As measured, SiO2 (amorphous) has an electron affinity of 0.9 eV (298 K). At the HSE06@PBE level, the (001) surface of stishovite (SiO2) (P42/mnm) (6.7 Å film) shows an EA of 3.87 eV.

At the PBEsol level, a (11$\bar{2}$0)-oriented surface of CdMnSeTe (R3m) (8.7 Å thick) (remark: not the ground state) shows an EA of 4.45 eV.

According to HSE06, a (11$\bar{2}$0)-oriented surface of cadmium indium aluminum oxide (CdInAlO$_4$) (R3m) (8.4 Å thick) has an EA of 4.32 eV.

According to optB88-vdW, a nanosheet of Cl$_2$N$_2$SnZr (C2/m) (2 monolayers) has an EA of 6.19 eV.

In the lab, Si3N4 (amorphous) shows an electron affinity of 2.1 eV. According to r²SCAN+D3(BJ), a (0001)-oriented surface of beta-silicon nitride (5.9 Å thick) has an EA of 3.70 eV.

At the PBE level, a (110)-oriented surface of fluorite-type strontium chloride (7.3 Å thick) shows an EA of 1.07 eV.

According to PBEsol+D3(BJ), a sheet of Sn2GeSSe5 (Cm) (3 layers) (remark: doubtful) has an EA of 5.43 eV.

At the PW91 level, a (010)-oriented surface of ordered Sc$_{0.5}$Al$_{0.5}$N (C2/m) (4.5 Å thick) shows an EA of 3.44 eV.

According to HSE06@PBE, a (100)-oriented surface of tin hafnium oxide (SnHfO$_4$) (Cmmm) (13.5 Å thick) has an EA of 5.53 eV.

According to rVV10, a two-dimensional (2D) nanosheet of GeBiSbTe4 (No. 160) (1-layer) (remark: doubtful) has an EA of 4.44 eV.

Experimentally, CdSiAs2 (chalcopyrite, I-42d) has an electron affinity of 3.85 eV. At the PBE level, a (11$\bar{2}$0)-oriented surface of cadmium silicon arsenide (R3m) (4.2 Å thick) shows an EA of 4.34 eV.

According to LDA, a (11$\bar{2}$0)-oriented surface of wurtzite tin carbide (3.5 Å thick hydrogen-passivated film) has an EA of 2.00 eV.